Simulation summary

Within r²SCAN + a Boltzmann size-effect model, orthorhombic Nb₅B₆ (space group Cmmm) (averaged over orientations, single crystal with fully diffuse surfaces, with the a axis shorter than b) (remark: not checked against measurements; its bulk resistivity comes from a calculation that missed its lab check) is found to have a thin-film resistivity at 295 K and 5 nm thickness of 24.4 uOhm cm, a thin-film resistivity at 295 K and 10 nm thickness of 18.4 uOhm cm, a thin-film resistivity at 295 K and 20 nm thickness of 15.2 uOhm cm and a thin-film resistivity at 295 K and 50 nm thickness of 13.3 uOhm cm.

Within optB86b-vdW, a bilayer of GaSe-type Ga2SSe (Se-Ga-Ga-S from the bottom) on GaS in AbbA CaaC stacking (sites lettered from the bottom, anions in capitals, strained to a common lattice) (remark: not checked against measurements) is found to have a valence band edge Ev relative to the vacuum above the top surface of -6.152 eV and a CBM vs. vacuum (top surface) of -4.327 eV.

Within PBEsol on HSE06 geometries, Sr(Hf)-F(O) in orthorhombic hafnium oxide (HfO₂) (space group Pca2₁) (charge 0, spin 1/2, on the O site with 3 Hf at a mean 2.10 Å, about C1 symmetry, nucleus: O with 1 O at 2.07 Å and 4 Hf at 2.17 to 2.33 Å, 2.07 Å from the atom with the most spin) (remark: this charge is never the stable one; the electron may be partly the host's own) is found to have an isotropic ¹⁷O HFCC of -54.0 MHz, an anisotropic part b of the ¹⁷O hyperfine interaction (A∥ = a_iso + 2b) of -54.8 MHz, a ¹⁷O quadrupole coupling constant of -5.01 MHz and a spin-up minus spin-down electron count in the atom's Voronoi cell of 0.344 electrons.

Within r²SCAN+rVV10, the band of the Si-O stretch of OH bonded to Si (mixed with the motion of the slab's own bonds; one mode per cell) at the reacting site after the step O-MoCl3(OH)* + H2O → O-MoCl2(OH)2* + HCl (earlier: MoCl5 binds at O-H and loses Cl as HCl, then H2O replaces the grafted group's Cl with OH, releasing HCl) on α-cristobalite SiO2(101) with 4.9 single silanols per nm² (1.6 nm² cell) (remark: the product may have lower forms) is found to have a bond length averaged over the stretching bonds of 1.621 Å, a Cartesian interatomic force constant along the bond of 27.4 eV/Å² and an assigned motion's contribution to the vibrational band of 71 %.

layered hexagonal Zn₀.₆₇Mg₀.₃₃O with In donors on 8.33% of the cation sublattice and compensating metal-site vacancies on 4.17% of it, flat layers imposed (stress-free, one quasi-random Zn26Mg16In4O48 cell) was studied in HSE06 on r²SCAN+rVV10 geometries (remark: this method missed its lab check), where its calculated E_gap (counting any defect levels) equals 2.9 eV.

An Al(Ti) center in anatase titanium dioxide (space group I4₁/amd) (net spin 2 μB at charge +1 and 1 μB at charge 0) was studied in DD-r²SCAN (remark: the same atoms are lower as another defect), where its total mass-weighted distortion ΔQ (+1/0) equals 2.44 amu^½ Å and its maximum atomic displacement between charge states +1 and 0 equals 0.20 Å.

Within HSE06 hybrid DFT, a Sc(Al) center in α-alumina (space group R3̄c) (charge +1, spin 1/2, about C1 symmetry, nucleus: Al with 5 O at 1.78 to 1.97 Å, 2.4 Å from the atom with the most spin) (remark: the isotropic part lacks core polarization) is found to have a ²⁷Al Fermi contact coupling A_iso of -12.1 MHz and an axial part b of the aluminum-27 hyperfine interaction (A∥ = A_iso + 2b) of 0.73 MHz.

Within r²SCAN ΔSCF on r²SCAN+rVV10 geometries, a C atom (bonded to 3 H and C) of intact adsorbed MeCHO on a-Si₂N₂O terminated by NH₂ (1.7 nm⁻²), OH (3.4 nm⁻²) and NH (3.4 nm⁻²) (coverage 0.85 per nm²) (remark: not checked against measurements; one small patch, and a learned potential made the glass; the surface is metastable, as it has a lower form; at best metastable, as a reacted form is lower) is found to have a core-level C 1s binding-energy shift (relative to C bonded to 3 H and C in gaseous MeCHO) of -1.28 eV, an initial-state part of the C 1s shift (relative to C bonded to 3 H and C in gaseous MeCHO) of -0.13 eV and a final-state (screening) part of the C 1s shift (relative to C bonded to 3 H and C in gaseous MeCHO) of -1.15 eV.